Computed values

We ran r²SCAN+rVV10 on Al1 Mn4 V3 (space group Im3̄m) and found that its largest local moment is 2.89 μB, its μ_0M_s is 0.44 T and its magnitude of the spin polarisation P at the Fermi energy is 89 %.